Computed values

1. CaCo10Ga3C (space group Fmm2, No. 42): PBE average volume per atom 12.7 A^3/atom
2. GaAlN2 (space group P3m1, No. 156): PBE C33 360.4 GPa, C44 97.59 GPa, Poisson's ratio (Hill) 0.243, Vickers hardness (empirical model) 16.86 GPa, polycrystalline longitudinal elastic wave velocity v_l 8.464 km s⁻¹, shear sound speed (polycrystalline) 4.930 km s⁻¹
3. HfZr2N3 (space group P-3m1, No. 164): PET-MAD-S 1.6 (machine-learned potential) average volume per atom 12.0 A^3/atom
4. Ta2Mo2O11 (space group R-3m, No. 166), 8 GPa: HSE03 calculated lowest direct bandgap 3.987 eV
5. NbSTe (space group P-3m1, No. 164): LDA D(E) averaged from about 0.2 eV below to about 0.2 eV above E_F 0.594 states/eV per atom
6. lonsdaleite germanium, (0001)-plane biaxial strain: +1.5%, cell clamped out of plane: PBE E_strained − E_unstrained 4.628 meV atom⁻¹, mean biaxial stress (tension positive) 2.090 GPa
7. TaNbV2O10 (space group Pm, No. 6), under biaxial strain of -2.4% in the (100) plane: PBEsol E_strained − E_unstrained 16.36 meV atom⁻¹, mean biaxial stress (tension positive) -8.211 GPa
8. LuYOsAu (space group F-43m, No. 216): r2SCAN D(E) averaged from about 0.2 eV below to about 0.2 eV above E_F 0.483 states/eV per atom, average v_F 6.975 10⁵ m/s
9. Ti3W3SiGe2 (space group P-62m, No. 189): PBEsol average volume per atom 15.3 A^3/atom
10. NaLiLa2Hf4O12 (space group P1, No. 1): PBEsol reciprocal of the direction-averaged inverse hole effective mass 2.324 m_0
11. Ti2TaRu3 (space group P4/mmm, No. 123): rVV10 (remark: doubtful: it includes the strain energy of another functional's geometry) formation energy per atom -0.61 eV atom⁻¹
12. Ti3Ta2Al11 (space group P4mm, No. 99), [100] axis strained uniaxially by +1.2%: PBEsol c lattice constant 16.50 Å, D_calc 5.302 g/cm^3, mean nearest-neighbour (NN) spacing 2.760 Å, minimum distance from Al to its nearest neighbors 2.760 Å, longest Al bond length in the first coordination shell 2.908 Å, strain averaged over the two transverse directions -0.337 %